| formula | symmetry | system | functional | E_vac − E_F [eV] |
|---|---|---|---|---|
| NiSbSe | P213 | (201) surface, no spin | r²SCAN | 4.73 |
| V3B2(111) surface | P4/mbm | - | r²SCAN | 4.62 |
| Y6Te2S | P21/c | (100) surface | r²SCAN | 2.81 |
| ScHf3(30-31) surface | P63/mmc | - | r²SCAN | 3.68 |
| Pd2InGa | P63/mmc | (10-11) surface | r²SCAN | 4.15 |
| Dy3Sc2S7(101) surface | C2/m | - | r²SCAN | 4.19 |
| ScBC(10-12) surface | P63/mmc | - | r²SCAN | 3.60 |
| ZrPd2(112) surface | I4/mmm | - | r²SCAN+rVV10 | 3.95 |
| Zr2Co | I4/mcm | (100) surface | r²SCAN | 3.68 |
| Ca3PtZn2(101) surface | Pnma | - | r²SCAN | 2.67 |
| Ni7InAs2(116) surface | I4/mmm | spin-paired calculation | r²SCAN+rVV10 | 4.82 |
| Y3Ni6Zn5(123) surface | Immm | spin-paired calculation | r²SCAN | 3.80 |